DFT results

DFT (PBEsol) run on RuNi₈(110) slab [I4/mmm, #139], 10.5 Å film finished: density of states within about 0.2 eV of the Fermi level = 1.657 states/eV per atom, spin polarisation near the Fermi level = -26.32 %, largest spin moment on one atom = 0.693 μB
DFT (PBEsol) run on Ir₈Co [I4/mmm, #139] finished: density of states within about 0.2 eV of the Fermi level = 0.999 states/eV per atom
HSE06 hybrid DFT run on Th₂Ge(101) slab [I4/mcm, #140], 4.6 Å film finished: density of states within about 0.2 eV of the Fermi level = 0.695 states/eV per atom
PBEsol+SOC run on Pd₃Cu(0001) slab [P6₃/mmc, #194], 11.1 Å film finished: density of states within about 0.2 eV of the Fermi level = 1.261 states/eV per atom